First-principles data

formula  space group  system  method  mean NN distance [Å]  slab thickness between the outermost nuclei [Å]  min. internuclear distance [Å]
NbVC  P3m1  (11-20) surface, 7.5 Å film  PBEsol  2.012  5.968  1.935
(010)-oriented VCrAs₂ surface  Pmc2₁, orthorhombic  thickness t = 12.3 Å  r2SCAN  2.366  10.51  2.294
(110)-oriented face-centered cubic Ti surface  -  thickness t = 5.7 Å  PBEsol  2.694  4.045  2.694
(100)-oriented SrPdZnSi₂ surface  I-4m2, tetragonal  thickness t = 6.4 Å  PBE  2.585  4.612  2.383